First-principles data

Crystal  System  Theory  Remark  Result
the reaction Al(CH3)(Cp)* → Al(CH3)* + (Cp)* on Al-terminated NiAl(100)  -  harmonic transition-state theory on RPBE//rev-vdW-DF2  an adsorbate's ring lies on the surface, and has nearly left its metal; no saddle, as the path falls straight to the products  log10 of the forward rate constant in s⁻¹ (200 °C) 11.7; log10 of the forward rate constant in s⁻¹ (300 °C) 12.0; log10 of the forward rate constant in s⁻¹ (400 °C) 12.2
reaction Al(Me-amd)(CH3)* → Al(Me-amd)* + CH3* on Al/Cu-terminated η2-CuAl(001) (axes b < c < a)  Me-amd: N,N'-dimethylacetamidinate  harmonic transition-state theory on r²SCAN+rVV10//rev-vdW-DF2  the same calculation in rev-vdW-DF2 missed its lab check on barriers  log10 of the forward rate constant in s⁻¹ (200 °C) -3.6; log10 of the forward rate constant in s⁻¹ (300 °C) -0.1; log10 of the forward rate constant in s⁻¹ (400 °C) 2.3; log10 of the backward rate constant in s⁻¹ (300 °C, per site at unit coverages) 7.9
reaction Ni(acac)2* + H* → Ni(acac)* + Hacac* on Al-terminated Ni2Al3(10-11)  Hacac: acetylacetone (enol), acac: acetylacetonate  harmonic transition-state theory on rev-vdW-DF2  this method missed its lab check on barriers; a much lower path may exist; only an estimate, as no saddle converged  log10 of the forward rate constant in s⁻¹ (200 °C, per site at unit coverages) -19.8; log10 of the forward rate constant in s⁻¹ (300 °C, per site at unit coverages) -14.0; log10 of the forward rate constant in s⁻¹ (400 °C, per site at unit coverages) -9.9; log10 of the backward rate constant in s⁻¹ (300 °C, per site at unit coverages) -17.0
CH2NH2* → CH2NH* + H* step on Al-terminated D0₂₃-ZrAl3(110)  -  harmonic transition-state theory on r²SCAN+rVV10//rev-vdW-DF2  the same calculation in rev-vdW-DF2 missed its lab check on barriers  log10 of the forward rate constant in s⁻¹ (200 °C) -1.3; log10 of the forward rate constant in s⁻¹ (300 °C) 1.2; log10 of the forward rate constant in s⁻¹ (400 °C) 3.0; log10 of the backward rate constant in s⁻¹ (300 °C, per site at unit coverages) 3.0
reaction Ru(hfac)2(CO)2* → Ru(hfac)(CO)2* + hfac* on Ru(0001) precovered with 5.0 H per nm²  1.59 nm² cell, hfac: hexafluoroacetylacetonate  harmonic transition-state theory on rev-vdW-DF2  this method missed its lab check on clean surfaces' barriers; the search may have missed a lower arrangement of the layer; DFT didn't follow the whole path; may be too fast, as any rise to the separated fragments isn't counted  log10 of the forward rate constant in s⁻¹ (200 °C) 7.7; log10 of the forward rate constant in s⁻¹ (300 °C) 8.8; log10 of the forward rate constant in s⁻¹ (400 °C) 9.6
reaction Zr(CH3)2Cp2* → Zr(CH2)(CH3)Cp2* + H* on Si-terminated ZrSi2(021) (axes c < a < b)  -  harmonic transition-state theory on optB88-vdW//rev-vdW-DF2  the same calculation in rev-vdW-DF2 missed its lab check on barriers  log10 of the forward rate constant in s⁻¹ (200 °C) 6.8; log10 of the forward rate constant in s⁻¹ (300 °C) 7.8; log10 of the forward rate constant in s⁻¹ (400 °C) 8.5; log10 of the backward rate constant in s⁻¹ (300 °C, per site at unit coverages) -1.4; log10 of the reaction probability per collision from the gas (300 °C) -0.4
Mo(CO)6* → Mo(CO)5* + CO* on the Mo/N-terminated β-Mo2N(001) surface  -  harmonic transition-state theory on r²SCAN+rVV10//rev-vdW-DF2  the same calculation in rev-vdW-DF2 missed its lab check on barriers; only an estimate, as no saddle converged  log10 of the forward rate constant in s⁻¹ (200 °C) 8.7; log10 of the forward rate constant in s⁻¹ (300 °C) 9.4; log10 of the forward rate constant in s⁻¹ (400 °C) 10.0; log10 of the backward rate constant in s⁻¹ (300 °C, per site at unit coverages) -4.7; log10 of the reaction probability per collision from the gas (300 °C) 0.0
reaction Cu(cyclo[CH2CH2CHCHCH2CHCHCH])(hfac)* → Cu(hfac)* + cyclo[CH2CH2CHCHCH2CHCHCH]* on Al/Cu-terminated θ-CuAl2(101)  hfac: hexafluoroacetylacetonate  harmonic transition-state theory on RPBE//rev-vdW-DF2  a bond is so stretched that an adsorbate may be little more than its pieces  log10 of the forward rate constant in s⁻¹ (200 °C) 11.5; log10 of the forward rate constant in s⁻¹ (300 °C) 11.7; log10 of the forward rate constant in s⁻¹ (400 °C) 11.8
H loss from SiH3N(CH3)2* to form SiH2N(CH3)2* and H* on the Si-terminated (111) facet of C54-type TiSi2 already bearing 13.2 F adatoms per nm²  slab cell with a surface area of 1.36 nm²  harmonic transition-state theory on optB88-vdW//rev-vdW-DF2  the same calculation in rev-vdW-DF2 missed its lab check on clean surfaces' barriers; the surface itself rearranges; the layer rearranges into a lower form than its reference; it may split as it lands; the layer has a lower arrangement that the search missed; the barrier may be too high, as the path starts above the reactants' lowest state; counts from the reactant's rearranged layer; the top may be too high, as its layer is in a higher form than the reactant's; the search may have missed a lower arrangement of the layer; may include a further rebuilding of the surface; the layer is metastable; may be too fast, as any rise to the separated fragments isn't counted  log10 of the forward rate constant in s⁻¹ (200 °C) -0.3; log10 of the forward rate constant in s⁻¹ (300 °C) 2.3; log10 of the forward rate constant in s⁻¹ (400 °C) 4.1
surface dissociation step SiH3CH2CHCH2* + * → SiH2CH2CHCH2* + H* on Co/Si-terminated CoSi2(110)  -  harmonic transition-state theory on optB88-vdW//rev-vdW-DF2  the same calculation in rev-vdW-DF2 missed its lab check on barriers; it probably has a faster way to split; the saddle is mainly another motion than the bond's breaking  log10 of the forward rate constant in s⁻¹ (200 °C) 6.1; log10 of the forward rate constant in s⁻¹ (300 °C) 7.2; log10 of the forward rate constant in s⁻¹ (400 °C) 8.0; log10 of the backward rate constant in s⁻¹ (300 °C, per site at unit coverages) 2.3; log10 of the reaction probability per collision from the gas (300 °C) 0.0
CH3CH2I* → CH2CH2I* + H* on Ir(111) already carrying 7.8 × 10¹⁴ CO/cm²  slab cell with a surface area of 1.03 nm²  harmonic transition-state theory on optB88-vdW//rev-vdW-DF2  the same calculation in rev-vdW-DF2 missed its lab check on clean surfaces' barriers; the layer rearranges into a higher form than its reference, and a lower one may exist; the barrier may be too high, as the path starts above the reactants' lowest state  log10 of the forward rate constant in s⁻¹ (200 °C) -6.5; log10 of the forward rate constant in s⁻¹ (300 °C) -3.3; log10 of the forward rate constant in s⁻¹ (400 °C) -1.1; log10 of the backward rate constant in s⁻¹ (300 °C, per site at unit coverages) 3.7
reaction OH* → H* + O* on Ru/Si-terminated CsCl-type RuSi(110) precovered with 10.3 O per nm²  slab cell with a surface area of 0.97 nm²  harmonic transition-state theory on RPBE//rev-vdW-DF2  the surface itself rearranges; the layer rearranges into a lower form than its reference; the layer has a lower arrangement that the search missed; counts from the reactant's rearranged layer; may include a further rebuilding of the surface; the barrier may be too low, as DFT didn't follow the whole path  log10 of the forward rate constant in s⁻¹ (200 °C) -1.0; log10 of the forward rate constant in s⁻¹ (300 °C) 1.4; log10 of the forward rate constant in s⁻¹ (400 °C) 3.1
dissociation step *Ru(CO)2 → *Ru(CO) + *CO on the (110) facet of RuAl terminated by both Al and Ru  -  harmonic transition-state theory on optB88-vdW//rev-vdW-DF2  the same calculation in rev-vdW-DF2 missed its lab check on barriers  log10 of the forward rate constant in s⁻¹ (200 °C) 10.0; log10 of the forward rate constant in s⁻¹ (300 °C) 10.6; log10 of the forward rate constant in s⁻¹ (400 °C) 11.0; log10 of the backward rate constant in s⁻¹ (300 °C, per site at unit coverages) 12.1
SiBr2CH3* → SiBrCH3* + Br* on the Si-terminated Mo5Si3(110) surface  -  harmonic transition-state theory on r²SCAN+rVV10//rev-vdW-DF2  the same calculation in rev-vdW-DF2 missed its lab check on barriers; the saddle is mainly another motion than the bond's breaking  log10 of the forward rate constant in s⁻¹ (200 °C) 10.6; log10 of the forward rate constant in s⁻¹ (300 °C) 11.0; log10 of the forward rate constant in s⁻¹ (400 °C) 11.2; log10 of the backward rate constant in s⁻¹ (300 °C, per site at unit coverages) 1.8
reaction Ti(NH3)CpCl* → Ti(HCl)(NH2)(Cp)* on N/Ti-terminated TiN(100)  -  harmonic transition-state theory on rev-vdW-DF2  this method missed its lab check on barriers; the path's real top is probably higher; probably too high; only an estimate, as no saddle converged  log10 of the forward rate constant in s⁻¹ (200 °C) -16.3; log10 of the forward rate constant in s⁻¹ (300 °C) -11.3; log10 of the forward rate constant in s⁻¹ (400 °C) -7.7
the reaction cyclo[CH2CH2CHCHCH]* → CpH* + H* on Mo/Si-terminated tetragonal MoSi2(110)  -  harmonic transition-state theory on r²SCAN+rVV10//rev-vdW-DF2  the same calculation in rev-vdW-DF2 missed its lab check on barriers  log10 of the forward rate constant in s⁻¹ (200 °C) 8.5; log10 of the forward rate constant in s⁻¹ (300 °C) 9.3; log10 of the forward rate constant in s⁻¹ (400 °C) 9.8; log10 of the backward rate constant in s⁻¹ (300 °C, per site at unit coverages) 8.1
the reaction N2H4* → 2 NH2* on Mo(110) precovered with 1.1 C6H6 per nm²  1.75 nm² cell  harmonic transition-state theory on optB88-vdW//rev-vdW-DF2  the same calculation in rev-vdW-DF2 missed its lab check on clean surfaces' barriers  log10 of the forward rate constant in s⁻¹ (200 °C) 10.3; log10 of the forward rate constant in s⁻¹ (300 °C) 10.8; log10 of the forward rate constant in s⁻¹ (400 °C) 11.2; log10 of the backward rate constant in s⁻¹ (300 °C, per site at unit coverages) -14.5
surface reaction H2* + Br* → HBr* + H* at the Si-terminated HfSi(210) facet (axis convention b < c < a)  -  harmonic transition-state theory on RPBE//rev-vdW-DF2  probably too high; no saddle, and the path may rise further  log10 of the forward rate constant in s⁻¹ (200 °C, per site at unit coverages) -7.1; log10 of the forward rate constant in s⁻¹ (300 °C, per site at unit coverages) -3.4; log10 of the forward rate constant in s⁻¹ (400 °C, per site at unit coverages) -0.8; log10 of the backward rate constant in s⁻¹ (300 °C, per site at unit coverages) 8.8
the reaction cyclo[CH2CHCHCH2CHCHCHCH]* + O* → cyclo[CH2CHCHCHCHCHCHCH]* + OH* on Rh(100)  -  harmonic transition-state theory on rev-vdW-DF2  this method missed its lab check on barriers  log10 of the forward rate constant in s⁻¹ (200 °C, per site at unit coverages) 2.0; log10 of the forward rate constant in s⁻¹ (300 °C, per site at unit coverages) 3.8; log10 of the forward rate constant in s⁻¹ (400 °C, per site at unit coverages) 5.1; log10 of the backward rate constant in s⁻¹ (300 °C, per site at unit coverages) -0.3
reaction Ni(dmap)2* → Ni(CH3N(CH3)CHCH(CH3)O)(dmap)* + H* on Ni/Si-terminated NiSi(111) precovered with 2.6 H per nm²  1.54 nm² cell, dmap: 1-dimethylamino-2-propoxide  harmonic transition-state theory on rev-vdW-DF2  this method missed its lab check on clean surfaces' barriers; may be too fast, as any rise to the separated fragments isn't counted; further bonds break past the saddle  log10 of the forward rate constant in s⁻¹ (200 °C) -6.6; log10 of the forward rate constant in s⁻¹ (300 °C) -3.0; log10 of the forward rate constant in s⁻¹ (400 °C) -0.4; log10 of the reaction probability per collision from the gas (300 °C, if the layer doesn't block it) 0.0
cyclo[C(O)CH2CH2CCHCH2CH2CH]_ads → cyclo[C(O)CCH2CH2CHCCH2CH2]_ads + H_ads at the platinum (111) surface  -  harmonic transition-state theory on RPBE//rev-vdW-DF2  -  log10 of the forward rate constant in s⁻¹ (200 °C) 6.9; log10 of the forward rate constant in s⁻¹ (300 °C) 8.0; log10 of the forward rate constant in s⁻¹ (400 °C) 8.7; log10 of the backward rate constant in s⁻¹ (300 °C, per site at unit coverages) 7.5
reaction ScCp2Cl* + SiCl3* → ScCp2* + SiCl4* on Sc/Si-terminated ScSi(010) (axes c < a < b)  -  harmonic transition-state theory on optB88-vdW//rev-vdW-DF2  the same calculation in rev-vdW-DF2 missed its lab check on barriers; the path's real top is probably higher; only an estimate, as no saddle converged; a reactant or product has no intact minimum  log10 of the forward rate constant in s⁻¹ (200 °C, per site at unit coverages) -5.0; log10 of the forward rate constant in s⁻¹ (300 °C, per site at unit coverages) -1.9; log10 of the forward rate constant in s⁻¹ (400 °C, per site at unit coverages) 0.2
the reaction Ta(CH3)3Cl2* → Ta(CH3)3Cl* + Cl* on Si-terminated TaSi2(10-12) precovered with 6.5 CH3 per nm²  1.53 nm² cell  harmonic transition-state theory on rev-vdW-DF2  this method missed its lab check on clean surfaces' barriers; the surface itself rearranges; the saddle has no imaginary mode on a rigid slab; the layer rearranges into a higher form than its reference, and a lower one may exist; may be too fast, as any rise to the separated fragments isn't counted  log10 of the forward rate constant in s⁻¹ (200 °C) -11.5; log10 of the forward rate constant in s⁻¹ (300 °C) -8.2; log10 of the forward rate constant in s⁻¹ (400 °C) -5.8
dissociation of adsorbed SiHCl3 into adsorbed SiHCl2 and adsorbed Cl on the Si-terminated (011) surface of IrSi (b < a < c setting) precovered with 19.1 Ir per nm²  slab cell with a surface area of 1.57 nm²  harmonic transition-state theory on optB88-vdW//rev-vdW-DF2  the same calculation in rev-vdW-DF2 missed its lab check on clean surfaces' barriers; the surface itself rearranges; it may split as it lands; the saddle is mainly another motion than the bond's breaking  log10 of the forward rate constant in s⁻¹ (200 °C) 9.2; log10 of the forward rate constant in s⁻¹ (300 °C) 9.7; log10 of the forward rate constant in s⁻¹ (400 °C) 10.0
O-transfer step from adsorbed CH2CHCH2O to the Ni(111) surface, CH2CHCH2O* → CH2CHCH2* + O*  -  harmonic transition-state theory on optB88-vdW//rev-vdW-DF2  the same calculation in rev-vdW-DF2 missed its lab check on barriers  log10 of the forward rate constant in s⁻¹ (200 °C) 8.6; log10 of the forward rate constant in s⁻¹ (300 °C) 9.4; log10 of the forward rate constant in s⁻¹ (400 °C) 10.0; log10 of the backward rate constant in s⁻¹ (300 °C, per site at unit coverages) 3.2